Sr2Pd3CuBi4 intermetallic (P-4m2, tetragonal) by r²SCAN+SOC → calculated bandgap energy 0.00 eV
MoS3SeW, ultrathin sheet, -2% in-plane uniaxial strain perpendicular to the shortest lattice vector by GW (G0W0@r²SCAN) → calculated bandgap energy 2.68 eV
MoS3SeV (P3m1, trigonal) by rVV10 → calculated bandgap energy 0.00 eV
Ge4PbSi10Sn (Amm2, orthorhombic), biaxially strained by +1.5% in the (010) plane by GW (G0W0@r²SCAN) → calculated bandgap energy 0.77 eV
Ta2Se3 (tantalum selenide) (P21/m, monoclinic), biaxially strained by +3% in the (001) plane by HISS → calculated bandgap energy 0.00 eV
BNH5Br (Cmc21) by HSE06+D3 → calculated bandgap energy 6.46 eV
Mg2N4SiSn (I-42m, tetragonal), under an applied pressure of 3 GPa by optB88-vdW → calculated bandgap energy 1.58 eV
C6H2B2Cl2O4 (P-1, triclinic) by DFT (LDA) → calculated bandgap energy 3.46 eV
MgCdTe2 (magnesium cadmium telluride) (Amm2, orthorhombic), +3% strain along [010], no Poisson relaxation by DFT-HSE06 → calculated bandgap energy 2.07 eV
Ir3Co (I4/mmm), +2% uniaxial strain along [001] by DFT-PBEsol → calculated bandgap energy 0.00 eV
CV2 (Pbcn, orthorhombic), under an applied pressure of 10 GPa by DFT-HSE06 → calculated bandgap energy 0.00 eV; vs experimental value: VC0.5 (alloy, orthorhombic, Pbcn) at ambient pressure: band gap = 0 eV (a metal, no gap)
L10 FeNi (P4/mmm, tetragonal) by PBEsol+SOC → calculated bandgap energy 0.00 eV
La6IrO12 (lanthanum iridium oxide) (R-3, rhombohedral) by DFT-HSE06 → calculated bandgap energy 0.53 eV
Mn4Co8SnPb3 (Pm-3m) by DFT-r2SCAN → calculated bandgap energy 0.00 eV
Sr2RuSe4 (strontium ruthenium selenide) (I4/mmm, tetragonal) by HSEsol → calculated bandgap energy 0.00 eV
In3B2As5 (Imm2) by B1WC → calculated bandgap energy 0.64 eV
C15Bi2O15W3 (P-1), at 1.5 GPa by r²SCAN+rVV10 → calculated bandgap energy 2.20 eV
Nb2TiN3 (niobium titanium nitride) (Immm, orthorhombic), biaxially strained by +3% in the (100) plane by DFT-r2SCAN → calculated bandgap energy 0.00 eV
Ga4Al4P5As3 (Pmm2), at 2 GPa by DFT-HSE06 → calculated bandgap energy 2.06 eV
Ti2RuNi2Si5 (P4/mmm) by HSEsol → calculated bandgap energy 0.00 eV
Ag4Fe11MnNi2Pd2 (I4mm, tetragonal) by BEEF-vdW → calculated bandgap energy 0.00 eV
Sr2LiCuP2 (strontium lithium copper phosphide) (Pmm2, orthorhombic) by HISS+SOC → calculated bandgap energy 0.80 eV
NbIr2Rh intermetallic (Cmcm, orthorhombic) by DFT-r2SCAN → calculated bandgap energy 0.00 eV
MgLa2GeO6 (R-3) by evGW0@PBEsol → calculated bandgap energy 7.84 eV